the intralayer W interstitial in freestanding monolayer 2H-WSe2 under 4% biaxial tensile strain was studied in r2SCAN+rVV10 (remark: the same atoms are lower as another defect; such values missed their lab check), where its charge-state transition level (0/1−) referenced to the VBM equals 1.29 eV, its charge-state transition level (0/1−) under the CBM equals -0.17 eV and its CTL (0/-1) w.r.t. vacuum equals -4.12 eV.
The complex formed by a vacancy on the aluminum sublattice and a substitutional hafnium impurity at the aluminum site (VAl–HfAl) in wurtzite AlN [P6_3mc] (ground-state configuration in each charge state) was studied in r2SCAN (remark: not checked against measurements), where its charge-state transition level (1−/2−) referenced to the VBM equals 1.99 eV, its shift per unit pressure of the (-1/-2) defect level measured from the valence band edge, E_T − E_V equals 4 meV/GPa and its d[E_C − ε(-1/-2)]/dP equals 38 meV/GPa.
Cr on In's site in bixbyite In2O3 [Ia-3] (on the In site with 6 O neighbours at a mean 2.18 Å, net spin 2 μB at charge +1 and 3 μB at charge 0, in a metastable form at charge +1) was studied in HSE06, where its charge-state transition level (1+/0) referenced to the VBM equals 1.00 eV and its charge-state transition level (1+/0) under the CBM equals 1.60 eV.
Sn on S's site in 2H-MoS2 [P63/mmc] was studied in r2SCAN+rVV10 with HSE06 band edges, where its charge-state transition level (1+/0) referenced to the VBM equals 0.15 eV, its charge-state transition level (1+/0) under the CBM equals 1.33 eV, its charge-state transition level (0/1−) referenced to the VBM equals 0.69 eV, its charge-state transition level (0/1−) under the CBM equals 0.79 eV, its charge-state transition level (1−/2−) referenced to the VBM equals 1.05 eV and its charge-state transition level (1−/2−) under the CBM equals 0.42 eV.
An interstitial gold atom (Au(i)) in alpha-quartz SiO2 [P3_221] (net magnetization 1 μB (q = +2), 0 μB (q = +1)) was studied in DD-r2SCAN, where its charge-state transition level (2+/1+) referenced to the VBM equals 2.19 eV and its charge-state transition level (2+/1+) under the CBM equals 8.39 eV.
P on Mo's site in 2H-MoTe2 [P63/mmc] was studied in DD-RSH-CAM (remark: a charge may not be stable; this method missed its lab check), where its charge-state transition level (1−/2−) referenced to the VBM equals 1.07 eV and its charge-state transition level (1−/2−) under the CBM equals 0.07 eV.
An interstitial phosphorus atom (P(i)) in cubic Dy2O3 was studied in HSE06 (remark: a lower state may be missing; the host's gap may be too narrow; this method missed its lab check; 4f levels left out), where its charge-state transition level (3+/1+) referenced to the VBM equals 3.33 eV, its charge-state transition level (3+/1+) under the CBM equals 2.15 eV, its charge-state transition level (1+/1−) referenced to the VBM equals 3.72 eV, its charge-state transition level (1+/1−) under the CBM equals 1.75 eV, its charge-state transition level (1−/3−) referenced to the VBM equals 4.07 eV and its charge-state transition level (1−/3−) under the CBM equals 1.40 eV.
Within DD-r2SCAN, the complex formed by a vacancy on the oxygen sublattice and a substitutional carbon impurity at the oxygen site (VO–CO) in α-Al2O3 [R-3c] (ground-state configuration in each charge state) (remark: its two charges lie on unlike sites or axes; not checked against measurements) is found to have a charge-state transition level (2+/1+) referenced to the VBM of 3.80 eV, a shift per unit pressure of the (+2/+1) defect level measured from the valence band edge, E_T − E_V of 21 meV/GPa and a d[E_C − ε(+2/+1)]/dP of 30 meV/GPa.